Calculated properties

* diamond cubic Si (space group Fd-3m), Sn on Si's site next to interstitial C, charge 0, Cs symmetry, local vibrational mode: the 3rd highest of 3, mostly of atoms other than the defect's C: r2SCAN harmonic wavenumber 533 cm-1, harmonic wavenumber (64-site cell, one k-point) 539 cm-1
* α-quartz SiO2 (space group P3221), C on Si's site next to interstitial H, charge +1, C1 symmetry, local vibrational mode: the 2nd highest of 6: HSE06 at r2SCAN's lattice (remark: its lab check passed, but had no case like this) harmonic wavenumber 1576 cm-1